compound, symmetry, system, method, remark, result, observed
ZnCdW2O8, P2, +0.8% axial strain in the [100] direction, DFT-PBE, doubtful, hole effective mass mh* harmonically averaged over directions 1.178 m0, -
LiNbO3-type ZnSnO3, R3c, -, DFT-PBE, doubtful, hole effective mass mh* harmonically averaged over directions 2.260 m0, -
ZrSn3C4, P-43m, -, DFT-r2SCAN, -, hole effective mass mh* harmonically averaged over directions 0.730 m0, -
TiSn2S5Se, P3m1, on the lattice of HfSn2S5Se, r2SCAN+D3(BJ), -, hole effective mass mh* harmonically averaged over directions 0.653 m0, -
MgZnSn2O6, R3, at 8 GPa, DFT-PBEsol, -, hole effective mass mh* harmonically averaged over directions 1.923 m0, -
aluminum antimonide, F-43m, -1.2% (111) biaxial strain, DFT-PBEsol, -, hole effective mass mh* harmonically averaged over directions 0.181 m0; E_strain 3.181 meV per atom; mean biaxial stress (tension positive) -1.437 GPa, unstrained AlSb (F-43m): hole mass = 0.4 m_e
Al3As2Sb, P3m1, -, DFT-PBEsol, -, hole effective mass mh* harmonically averaged over directions 0.223 m0; G_VRH 34.81 GPa; VRH-averaged elastic modulus E 88.45 GPa; second-order elastic constant C11 116.4 GPa; second-order elastic constant C12 40.15 GPa, -
ordered Zr0.25Ti0.75O2, Cm, -1% (100) biaxial strain, GFN1-xTB (tight binding), doubtful, hole effective mass mh* harmonically averaged over directions 4.016 m0, -